Simulation summary

formula, space group, case, functional, remark, εs, lab value
SiSSe, P3m1, sheared by +0.75% between the [11̄00] and [0001] axes, PBE+D3(BJ), -, 13.6, -
W₃MoS₈, P6̄m2, -1.5% equibiaxial strain in (0001), PBE+D3(BJ), -, 11.9, -
BaSb2O6, P-31m, -, PBEsol, -, 10.0, -
BAlNP, R3m, -, PBEsol, -, 9.9, -
Ga2Al2SbAs3, P-4m2, -, PBEsol, doubtful, 15.5, -
Na₂ClBr, R3̄m, -, PBEsol, -, 6.3, -
GaAl₄PAs₄, R3m, "+2% biaxial strain in (0001), no Poisson relaxation", PBE, doubtful, 12.7, -
Ga₅AlP₆, C222, +2.4% equibiaxial strain in (001), PBEsol, doubtful, 12.7, -
2H-WSe₂, -, at p = 6 GPa, PBE+D3(BJ), -, 14.8, WSe2 (P63/mmc) at ambient pressure: static permittivity = 9 (along c)
Al₂PAs, R3m, +1% equibiaxial strain in (0001), PBEsol, -, 11.1, -
ZnTe, F-43m, -1% biaxial strain in the (001) plane, PBE, doubtful, 11.9, "unstrained ZnTe (zincblende, F-43m): static permittivity = 10.3"
CaMgF4, Cmmm, "+3.6% uniaxial strain along [100], other dimensions held", PBE, -, 6.5, -